crystal & space group & system & theory & remark & result \\
\hline
ScUS$_4$ & C2/m, no. 12 & - & r2SCAN+rVV10 & - & volume 24.7 Å³/atom \\
ordered Mg$_{0.75}$Cd$_{0.25}$O (010) & Pmn2$_1$, no. 31 & MgCdO termination above O, from the bulk band edges & r2SCAN meta-GGA & - & ionization potential 6.08 eV \\
C$_{10}$H$_{12}$MnN$_2$O$_6$ (110) & C2/c, no. 15 & H (out of NH$_2$) termination above H (out of CH), H (out of OH), C (out of C$_2$H), C, H, H, CH (out of C$_2$H), O (out of OH), C (out of CH), NH (out of NH$_2$) and CO & r2SCAN+rVV10 & - & surface energy 0.20 J/m2 \\
BaSi(PO4)2 & C2/m & interstitial O & r2SCAN with HSE06 band edges & further charges may be stable & transition level above valence band (+1/0) 1.29 eV; transition level below conduction band (+1/0) 6.11 eV; transition level above valence band (0/-2) 3.34 eV; transition level below conduction band (0/-2) 4.05 eV \\
Zr$_3$P (001) & P4$_2$/n, no. 86 & P (out of ZrP) termination above Zr (out of ZrP), Zr, Zr, Zr, Zr and ZrP & r2SCAN meta-GGA & - & surface energy 1.88 J/m2 \\
GaSb & - & H migration by the interstitial mechanism, zinc-blende, charge -1 & HSE06 hybrid DFT & - & migration barrier (in all three dimensions) 0.95 eV \\
pyrite-type PtAs$_2$ & - & Ge-on-As substitution (Ge$_\text{As}$) & HSE06 hybrid DFT & - & transition level above valence band (0/-1) 0.00 eV; transition level below conduction band (0/-1) 0.61 eV \\
RuSb (101) & Pnma, no. 62 & Sb termination above Ru$_2$Sb & r2SCAN meta-GGA & - & outer atoms move out from slab middle (Sb) -0.08 Å \\
ScCrC$_2$ (10-12) & P6$_3$/mmc, no. 194 & C termination above Cr & r2SCAN meta-GGA & - & work function 3.58 eV \\
La$_3$AlO$_6$ & Cmc2$_1$, no. 36 & Zr-on-La substitution (Zr$_\text{La}$), Wyckoff site 8b, x = 0.19, y = 0.39, z = 0.04 & r2SCAN with HSE06 band edges & - & emission width at 300 K (hole capture at charge 0) 0.67 eV \\
wurtzite GaN & - & Al–Be complex (Al$_\text{Ga}$–Be$_\text{Ga}$) & r2SCAN meta-GGA & - & lowest energy found relative to the nearest pair (charge -1, 4.5 Å apart) -0.03 eV \\
PdP$_2$ & C2/c, no. 15 & Si-on-P substitution (Si$_\text{P}$), in the growth regime where the defect forms most readily & r2SCAN with HSE06 band edges & - & formation energy with Fermi level in mid gap 0.69 eV \\
half-Heusler MgPdSb & F-43m & (100) surface, ending in MgSb over Pd and, on the other side, ending in Pd over MgSb & r2SCAN meta-GGA & - & mean surface energy 1.05 J/m²; mean tensile surface stress averaged over directions 0.6 N/m \\
ordered Cd$_{0.25}$Zn$_{0.75}$S & P-43m, no. 215 & Cd-site vacancy (V$_\text{Cd}$) & r2SCAN with HSE06 band edges & further charges may be stable & emission width at 300 K (electron capture at charge -1) 0.38 eV \\
Hg2CdS3 & Cc & (010) surface, ending in Hg2S2 over HgCdS2, from the bulk band edges & r2SCAN+rVV10 & - & electron affinity 5.71 eV \\
Ge-I & - & substitutional In dopant (In$_\text{Ge}$), in the growth regime where the defect forms most readily & r2SCAN with HSE06 band edges & - & formation energy with Fermi level in mid gap 0.48 eV \\
Nb2PdS6 & C2/m & (20-1) surface, ending in S over 2 S & r2SCAN+rVV10 & - & surface energy 0.20 J/m2 \\
Cu2MgSiS4 & I-42m & interstitial H & r2SCAN with HSE06 band edges & - & transition level above valence band (+1/-1) 1.28 eV; transition level below conduction band (+1/-1) 1.70 eV \\
Ti2In5 & P4/mbm & (110) surface, ending in 2 In (out of TiIn2) over Ti (out of TiIn2) and 2 In & r2SCAN meta-GGA & - & work function 4.31 eV \\
La2CoIrO6 & P21/c & (010) surface, ending in 2 O over La & r2SCAN meta-GGA & - & tensile surface stress averaged over directions 1.1 N/m \\
YbIrIn$_5$ (100) & P4/mmm, no. 123 & a half layer of In termination above YbIrIn$_2$ & r2SCAN meta-GGA & - & tensile surface stress averaged over directions 1.2 N/m \\
Ti$_5$Ge$_{1.5}$Si$_{1.5}$ & P6$_3$/mcm, no. 193 & random alloy & r2SCAN meta-GGA & - & formation energy -0.78 eV/atom \\
ordered Ga$_{0.75}$Al$_{0.25}$N & P-43m, no. 215 & Si-on-Al substitution (Si$_\text{Al}$) & HSE06 hybrid DFT & - & transition level above valence band (+1/0) 3.59 eV; transition level below conduction band (+1/0) 0.04 eV \\
Pb(AsF$_6$)F (-131) & P-1, no. 2 & a half layer of F termination above a half layer of As$_2$F$_{10}$, 2 F, Pb, Pb, a half layer of F and As$_2$F$_{10}$ & r2SCAN+rVV10 & - & tensile surface stress averaged over directions 0.3 N/m \\